Simulation summary

Compound, Symmetry, Case, Method, Calculated Eg [eV], experimental value
Na4BaP2, R-3m, -, GW (G0W0@HSE06), 1.71, -
ZnS, "R3m, No. 160", cell parameters taken from ZnSe, r2SCAN0, 3.70, "unstrained ZnS (cubic, F-43m): band gap = 3.68 eV (298 K)"
Al₂SSe₂, "Imm2, No. 44", -, r2SCAN, 2.74, -
Na2La2SeS3, Cm, -, HSE06, 3.23, -
Mn2RhIn, F-43m, on the lattice of Mn2CoIn, AM05, 0.00, -
V₂Au, "C2/m, No. 12", -, HSE06, 0.00, -
Mn4Pd3Ni, P4/mmm, -, r2SCAN, 0.00, -
Y2SSe2, C2/m, -, DD-RSH-CAM, 2.54, -